Computed values

- Ta at the Σ = 5 (310)[001] symmetric tilt grain boundary in bcc W, 1.26 at/nm² of solute: PBEsol (remark: the same calculation in r2SCAN missed its lab check) strongest-binding-site segregation energy, relative to the most stable site in bulk W (negative if bound) -0.12 eV
- non-crystalline InGaZnO4, Zn atom (bonded to 4 O; 2.30 Å from the defect) at an O vacancy with one H 4.1 Å away (charge -1; as H on metal; the missing O was bonded to 2 Ga and 1 Zn; the metals nearest to the vacant site are In at 2.0 Å, In at 2.1 Å, In at 2.4 Å, Ga at 2.8 Å and Ga at 3.5 Å): r2SCAN (remark: not checked against measurements; a learned potential made the glass; it may ionize in a larger cell; metals trap two of the electrons, and in HSE06 such forms are almost never as stable as charge +1; without the cell's charged background, about 0.2 eV higher per unit of positive charge; with the core hole its sign may differ) initial-state contribution to the Zn 1s binding energy shift from the average over Zn atoms in the defect-free film 0.21 eV, ΔEB(Zn 1s, initial state) with respect to the same site in the defect-free cell -0.30 eV
- the reaction HI* → H* + I* on Al-terminated Al3Ta(110) precovered with 6.5 I per nm², 1.4 nm² cell: optB88-vdW//rev-vdW-DF2 (remark: the same calculation in rev-vdW-DF2 missed its lab check on clean surfaces' barriers; the layer has a lower arrangement that the search missed) barrier height from the adsorbed reactant to the transition state 0.80 eV, apparent activation energy relative to the gas-phase reactant 0.47 eV
- NH2/H-terminated GaN(10-10) (one NH2 on each surface Ga, one H on each surface N), band of the antisymmetric N-H stretch of weakly hydrogen-bonded NH2 bonded to Ga and Hf (one mode per cell) at the reacting site after the step N-H* + HfCl4 → N-HfCl3* + HCl, simulation cell of 1.0 nm²: rev-vdW-DF2 (remark: the product may have lower forms) d_avg of the bonds involved in the stretching mode 1.030 Å
- ZrSiO4 (I41/amd), Y on Zr's site, net spin 1 μB at charge 0 and 0 μB at charge -1: HSE06 (remark: depends on the cell's size; such values missed their lab check) FWHM at 0 K of the luminescence from electron capture by a centre of charge 0 0.69 eV
- the reaction Al(EtCp)I2* → Al(EtCp)I* + I* on Al-terminated Ni2Al3(10-11): r2SCAN+rVV10//rev-vdW-DF2 (remark: the same calculation in rev-vdW-DF2 missed its lab check; an adsorbate's ring lies on the surface, and has nearly left its metal) barrier height from the adsorbed reactant to the transition state 0.06 eV
- bare Cu(100), Cl atom (in ClH2Si; bonded to Si) of the adsorbed product of the step SiH2Cl2 → SiH2Cl* + Cl*, coverage 0.99 per nm²: r2SCAN ΔSCF on r2SCAN+rVV10 geometries (remark: its lab check passed, but had no case like this; the product may have lower forms) EB(Cl 2p3/2) (EF = 0, calibrated to one experimental line) 199.02 eV
- Ge–Si bond cleavage in GeH2(SiH3)-SiH3 (a cluster model of SiGe) by HF in aqueous solution, no added explicit water, 1 mol L⁻¹ etchant, direct reaction path bypassing any adduct: ωB97M-V/C-PCM//B3LYP-D4 (remark: this method missed its lab check; ωB97M-V's barriers for Ge and SiGe are far above those from measured etch rates) Gibbs energy of activation at 25 °C taken as the largest increase from the reactants or any preceding minimum 205.4 kJ mol⁻¹, per-bond log10 TST rate (rate in s⁻¹) for 1 M etchant at T = 25 °C -23.2
- Si(OH)3-H Si-H oxidation by H2O2 with NH3, aqueous, extra explicit H2O: 3, etchant: 1 M and preassociated, oxidation: multistep: DLPNO-CCSD(T)/CBS//B3LYP-D4 plus ωB97M-V/SMD solvation (remark: this method missed its lab check) Gibbs energy of activation at 25 °C taken as the largest increase from the reactants or any preceding minimum 76.7 kJ mol⁻¹, log₁₀(k_TST/s⁻¹) per bond (25 °C, [preassociated etchant] = 1 M) -0.6
- InP (P63mc), (10-10) surface, wurtzite structure, 18.0 Å slab, relaxed in the 1×1 cell, cut between atomic planes 2.41 Å apart, with In and P outermost on both sides, for the In atom 1.33 Å below the outermost atom: r2SCAN vertical shift from the bulk lattice site (positive towards the vacuum) 0.11 Å, magnitude of the lateral shift from the unrelaxed bulk position 0.06 Å, q_Bader 0.94 e, shortest In-P interatomic distance 2.556 Å
- amorphous In-Ga-Zn oxide (In:Ga:Zn = 1:1:2), Zn atom (bonded to 5 O; 3.00 Å from the defect) at interstitial H (charge -1; as H on metal; nearest metals Zn at 1.7 Å, Zn at 1.8 Å, Zn at 2.8 Å, Zn at 3.0 Å and In at 3.0 Å): r2SCAN (remark: such values missed their lab check; a learned potential made the glass; usually not the lowest form at this charge) electric quadrupole interaction constant C_Q(⁶⁷Zn) 15.1 MHz, electric field gradient asymmetry parameter 0.88
- (0001)-oriented β-Si3N4 with 6.0 NH2 and 6.0 NH surface species per nm², gain peak (mostly the antisymmetric N-H stretch of weakly hydrogen-bonded NH2 bonded to Si) in the infrared difference spectrum (after less before, reacting groups only, field normal to the surface, 20 cm-1 line width) of the step N-H* + SiPh(OMe)3 → N-SiPh(OMe)2* + MeOH, simulation cell of 1.5 nm²: r2SCAN+rVV10 (remark: not checked against measurements; the product may have lower forms) IR intensity gain per cell, expressed as a single line of equal peak height 13 km/mol
- amorphous In-Zn mixed oxide with a molar In-to-Zn ratio of 1:2, Zn atom (bonded to 4 O; 2.73 Å from the defect) at an O vacancy (charge 0; the missing O was bonded to 1 In and 3 Zn; nearest metals Zn at 1.7 Å, Zn at 1.8 Å, In at 2.2 Å, Zn at 2.7 Å and In at 3.0 Å): r2SCAN (remark: not checked against measurements; a learned potential made the glass; it may ionize in a larger cell; includes a lasting rearrangement of the glass; with the core hole its sign may differ) initial-state contribution to the Zn 1s binding energy shift from the average over Zn atoms in the defect-free film -0.06 eV, ΔEB(Zn 1s, initial state) with respect to the same site in the defect-free cell 0.04 eV
- h-boron nitride, H_{i}–Si_{B}, at the measured lattice, charge +1, spin 1/2, about Cs symmetry, nucleus: Si with 3 N at 1.69 to 1.80 Å, part of the defect and with the most spin: PBEsol on HSE06 geometries (remark: this charge is never the stable one) spin density integrated over the atom's Voronoi cell 0.543 electrons
- Si monovacancy near the interface between Si4O5N2 and Si(001), 1.0 Å inside Si, measured from interface 1, 1 O + 3 Si bonded: HSE06 (remark: one site in one model; one charge is only metastable; a nearby site is lower; a lower state of another sort isn't counted; this method missed its lab check) Fermi energy relative to the Si VBM at which charge states 0 and -1 are equally stable 1.36 eV, trap level depth Ec − Et for the 0/-1 transition, relative to Ec of silicon -0.23 eV, thermodynamic transition level ε(0/-1) relative to the valence band maximum of amorphous Si4O5N2 3.85 eV, thermodynamic transition level (0/-1), energy below the conduction band minimum of amorphous Si4O5N2 2.15 eV
- OH-terminated α-cristobalite SiO2(101) with 4.9 single Si-OH groups per nm², band of the Si-O stretch of OH bonded to Si (mixed with the bend of OH bonded to Si; motion of the slab's own bonds; 7 modes per cell) at the reacting site before the step O-SiMe3* + Al2Me6 → O-Al2Me5* + SiMe4 (earlier: SiMe3(NMe2) binds at O-H and loses NMe2 as HNMe2), simulation cell of 1.6 nm²: rev-vdW-DF2 (remark: not checked against measurements) integrated IR absorption intensity per cell, polarised along the surface normal 490 km/mol
- oxygen vacancy with an added hydrogen atom near the interface of monoclinic HfO2(001) deposited on amorphous SiO2, 0.6 Å deep in a-SiO2, measured from interface 1: HISS (remark: one site in one model; its rebonding leaves an atom further out short of a bond; not checked against measurements) dissociation energy for release of a free H atom, defect charge q = -1 in both initial and final states 2.80 eV, binding energy (positive if bound) relative to a free H atom (Fermi level at the CBM of monoclinic HfO2) 2.80 eV
- hydroxylated monoclinic HfO2(001), with 7.6 bridging OH per nm², reaction O-H* + O-Ta(NMe2)4* → (O)2Ta(NMe2)3* + HNMe2 (later ligand exchange; following O-H* + Ta(NMe2)5 → O-Ta(NMe2)4* + HNMe2; the grafted Ta is bonded to two O and one OH of the surface), simulation cell of area 1.06 nm²: HSE06-D3(BJ)//r2SCAN+rVV10 (remark: not checked against measurements; other bonds change too) ΔE_rxn (to separated products) -0.17 eV, ΔE for desorption of the volatile product 0.85 eV
- InAs (F-43m) with Pb on 6.25% of the In sites (1.1×10²¹ cm⁻³), periodic array of neutral dopants, at the undoped r2SCAN+rVV10 lattice, no spin-orbit coupling: LAK on r2SCAN geometries (remark: not checked against measurements; its carriers are neither clearly free nor bound; the conduction band edge is ill-defined) energy change from undoped to doped crystal for the lowest majority-spin sublevel of the conduction band minimum -0.392 eV, spectral weight of the lowest-energy component of the split conduction band edge Ec for majority-spin electrons 78 %, shift of the second-lowest majority-spin component of the split CBM relative to the undoped CBM 0.768 eV, majority-spin spectral weight of the second-lowest split conduction-band-edge level 20 %
- rutile titania, Pb_{Ti}: DD-RSH-CAM (remark: a further charge may be stable) highest stable charge state 0.00 e, q_min (lowest stable charge state) -2 e
- Al(CH3CH(CH2)CH3)I2 adsorbed on Al/Cu-terminated θ-CuAl2(101): r2SCAN+rVV10//rev-vdW-DF2 (remark: the same calculation in rev-vdW-DF2 missed its lab check on binding energies; some starts fell apart, so it may be short-lived) harmonic ΔG_ads at 200 °C, 10 Pa -0.77 eV, harmonic ΔG_ads at 300 °C, 10 Pa -0.49 eV, harmonic ΔG_ads at 400 °C, 10 Pa -0.21 eV
- gaseous BCl2(NEt2), name: dichloro(diethylamino)borane: binary-encounter-Bethe (BEB) theory on Hartree-Fock orbitals with an ωB97M-V threshold (remark: this method missed its lab check) maximum total electron ionization cross section σ_max 19.9 Å²
- aluminum nitride, Y_{Al}–C_{N}, most stable configuration of each charge state: r2SCAN (remark: the pair may not be bound; not checked against measurements) acceptor ionization energy (0/-1) 1.99 eV, linear pressure coefficient of ε(0/-1) − E_VBM 4 meV/GPa, pressure coefficient of the (0/-1) transition level relative to the conduction band, as depth below the CBM 38 meV/GPa
- diamond(100)-(2×1), with one H on each dimer atom, after replacing 7.9 H per nm² by F, 1.01 nm² cell: r2SCAN+rVV10 avg. Bader partial charge, added F on 1 C -0.68 e, mean F-C bond length for added F bonded to 1 C 1.383 Å
- transition state in the aqueous cleavage of the Si-O bond of Si(CH2Cl)(CH3)2-OSiH3 (a cluster model of a silylated oxide or low-k film) by H3PO4, 3 further explicit waters, etchant at 1 mol/L, direct path with no adduct; at this point: Si-O forms, Si-O breaks and 3 H transfers: B3LYP-D4/C-PCM Si(central)–O(leaving) bond length 1.871 Å, unsigned wavenumber of the imaginary mode 593 cm^-1, forming Si–O bond distance 2.058 Å, angle between the forming bond and the leaving-group bond 176 °
- OH-covered a-Ta2O5 with 4.7 OH nm⁻², reaction O-Ta(NMe2)4* + H2O → O-Ta(NMe2)3(OH)* + HNMe2 (co-reactant's ligand exchange; following O-H* + Ta(NMe2)5 → O-Ta(NMe2)4* + HNMe2; the grafted Ta is bonded to one O and one OH of the surface), surface supercell of 1.27 nm²: transition-state theory on HSE06-D3(BJ)//r2SCAN+rVV10 (remark: r2SCAN+rVV10 missed its lab check on barriers; a barrierless path may exist; one patch of a glass that a learned potential made; the products lie above the transition state) log₁₀ of the rate of crossing the barrier from the gas, per free site, in s⁻¹, at p = 1 Torr and T = 100 °C 2.4, log₁₀ of the rate of crossing the barrier from the gas, per free site, in s⁻¹, at p = 1 Torr and T = 200 °C 2.2, log₁₀ of the rate of crossing the barrier from the gas, per free site, in s⁻¹, at p = 1 Torr and T = 300 °C 2.1, log₁₀ of the rate of crossing the barrier from the gas, per free site, in s⁻¹, at p = 1 Torr and T = 400 °C 2.1
- amorphous In-Ga oxide (In:Ga = 2:1), O atom (neighbours In at 2.05 Å (which has 7 O), In at 2.09 Å (5 O), Ga at 2.11 Å (5 O), In at 2.14 Å (5 O); 2.52 Å from the defect) at interstitial H (charge -1; as H on metal; nearest metals Ga at 1.6 Å, In at 2.1 Å, In at 2.6 Å, In at 3.2 Å and In at 3.5 Å): LAK ΔSCF on r2SCAN geometries (remark: not checked against measurements; a learned potential made the glass; usually not the lowest form at this charge; without the cell's charged background, about 0.2 eV higher per unit of positive charge) O 1s core-level shift (CLS) from the mean O binding energy in the pristine film -0.15 eV
- wurtzite Al0.75Sc0.25N with Be on 8.33% of the cation sites and O on 8.33% of the anion sites, stress-free, one quasi-random Al32Sc12Be4N44O4 cell, lowest unconstrained path found for polarization reversal in 48 formula units: LDA (remark: not checked against measurements) transition-state energy for polarization switching, relative to the initial polar state 61.2 meV per formula unit
- Si2CN4 (Aea2), Na on Si's site: HSE06 (remark: a further charge may be stable) highest stable charge state 3 e, q_min (lowest stable charge state) -3 e
- Rh(acac)3 on Rh(211) with 11.2 preadsorbed B atoms per nm², 1.78 nm² cell, acac: acetylacetonate: r2SCAN+rVV10//rev-vdW-DF2 (remark: the same calculation in rev-vdW-DF2 missed its lab check on clean surfaces; the surface itself rearranges; the clean surface was searched harder than the layer; the slab's lower magnetic state isn't used) ΔE_ads relative to the clean surface (positive = weaker adsorption) 0.35 eV
- bare tetragonal SrTiO3(001), SrO-ended, ordered monolayer of the sulfonic acid C4H10O3S (R-SO3H → RSO3* + H*, R = butyl, H* on a surface anion): optB88-vdW on rev-vdW-DF2 geometries (remark: not checked against measurements; a small difference, which magnifies errors) energy change per molecule added on taking the packing density from 2.20 to 3.30 per nm² (negative if energy is released) -3.4 eV, energy change per molecule added on taking the packing density from 3.30 to 4.95 per nm² (negative if energy is released) -2.2 eV
- H-passivated Si(100)-2×1 surface made up of H–Si–Si–H dimers, band of the Si-H stretch of SiH bonded to three Si (4 modes per cell) at the reacting site before the step Si-H* + Mo(NtBu)2(NMe2)2 → Si-Mo(NtBu)2(NMe2)* + HNMe2, simulation cell of 1.2 nm²: PBEsol d_avg of the bonds involved in the stretching mode 1.506 Å